Computed values

COOH* → CO* + OH* on Ru(0001)
functional: rev-vdW-DF2
remark: this method missed its lab check
activation barrier from the adsorbed reactant: 0.45 eV

SiBr$_{2}$Cl* → SiBr$_{2}$* + Cl* on the Si-terminated Mo$_{3}$Si(110) surface
functional: rev-vdW-DF2
remark: this method missed its lab check
activation barrier from the adsorbed reactant: 0.42 eV

SiHF* → SiF* + H* on the Si-terminated NbSi$_{2}$(10$\bar{1}$2) surface
functional: RPBE//rev-vdW-DF2
remark: the surface itself rearranges
activation barrier from the adsorbed reactant: 0.05 eV

fragmentation of adsorbed AlH$_{2}$(CH$_{3}$) into AlH$_{2}$ and CH$_{3}$ adspecies on Al-terminated RuAl(100)
functional: rev-vdW-DF2
remark: this method missed its lab check
activation barrier from the adsorbed reactant: 1.18 eV
energy of the transition state relative to the gas-phase reactant: -1.23 eV

MoCl$_{5}$* dissociation to MoCl$_{4}$* and Cl* on the Mo/N termination of β-Mo$_{2}$N(001)
functional: optB88-vdW//rev-vdW-DF2
remark: the same calculation in rev-vdW-DF2 missed its lab check; it probably has a faster way to split
activation barrier from the adsorbed reactant: 0.30 eV
energy of the transition state relative to the gas-phase reactant: -6.43 eV

Al(CH$_{3}$)Cl* → AlCl* + CH$_{3}$* on Rh(111)
functional: r2SCAN+rVV10//rev-vdW-DF2
remark: the same calculation in rev-vdW-DF2 missed its lab check; the slab's lower magnetic state isn't used
activation barrier from the adsorbed reactant: 0.17 eV

CHCHO(ads) → C$_{2}$H$_{2}$(ads) + O(ads) on the Ni(111) surface
functional: RPBE//rev-vdW-DF2
activation barrier from the adsorbed reactant: 1.21 eV

CH$_{2}$CHCHC(ads) → CHCHCHC(ads) + H(ads) on the W(110) surface
functional: rev-vdW-DF2
remark: this method missed its lab check
activation barrier from the adsorbed reactant: 0.25 eV

the reaction AlCl2I* → AlClI* + Cl* on Al/Ir-terminated IrAl(110)
functional: r2SCAN+rVV10//rev-vdW-DF2
remark: the same calculation in rev-vdW-DF2 missed its lab check; the saddle has no imaginary mode on a rigid slab; the saddle is mainly another motion than the bond's breaking
activation barrier from the adsorbed reactant: 0.42 eV
energy of the transition state relative to the gas-phase reactant: -2.61 eV

CHCHCHCHCHCC(ads) → CCHCHCHCHCC(ads) + H(ads) on the Mo(110) surface
functional: optB88-vdW//rev-vdW-DF2
remark: the same calculation in rev-vdW-DF2 missed its lab check
activation barrier from the adsorbed reactant: 0.53 eV

CH$_{2}$N* -> HCN* + H* on PtSi(011) with Si termination, in the b < a < c setting
functional: optB88-vdW//rev-vdW-DF2
remark: the same calculation in rev-vdW-DF2 missed its lab check
activation barrier from the adsorbed reactant: 1.12 eV

CH$_{2}$NH* → CH$_{2}$* + NH* on Si-terminated C54-TiSi$_{2}$(111)
functional: r2SCAN+rVV10//rev-vdW-DF2
remark: the same calculation in rev-vdW-DF2 missed its lab check
activation barrier from the adsorbed reactant: 1.32 eV
energy of the transition state relative to the gas-phase reactant: -0.62 eV

cyclo[C(CHCH$_{3}$)CHCHCHCH]* → cyclo[C(CHCH$_{2}$)CHCHCHCH]* + H* on Ru/Si-terminated CsCl-type RuSi(110)
functional: optB88-vdW//rev-vdW-DF2
remark: the same calculation in rev-vdW-DF2 missed its lab check
activation barrier from the adsorbed reactant: 0.91 eV
energy of the transition state relative to the gas-phase reactant: -0.69 eV

CHCHCHCHC(a) → CHCHCHCH(a) + C(a) on a tetragonal MoSi$_{2}$(112) slab terminated by Si
functional: RPBE//rev-vdW-DF2
remark: the surface itself rearranges; the barrier may be too low, as DFT didn't follow the whole path; the saddle is mainly another motion than the bond's breaking
activation barrier from the adsorbed reactant: 2.25 eV

CH$_{3}$C(CH)(CH$_{3}$)NH$_{2}$(ads) → CH$_{3}$C(C)(CH$_{3}$)NH$_{2}$(ads) + H(ads) on the Ir(111) surface
functional: optB88-vdW//rev-vdW-DF2
remark: the same calculation in rev-vdW-DF2 missed its lab check
activation barrier from the adsorbed reactant: 0.55 eV

reaction Si(CH3)(OCH(CH2N(CH3)2)(CH3))* → dmap* + SiCH3* on Cu(111), dmap: 1-dimethylamino-2-propoxide
functional: r2SCAN+rVV10//rev-vdW-DF2
remark: the same calculation in rev-vdW-DF2 missed its lab check
activation barrier from the adsorbed reactant: 1.21 eV